r2SCAN+U gives WLuSr2O6 (C2/m, no. 12) a formation energy of -3.2 eV/atom.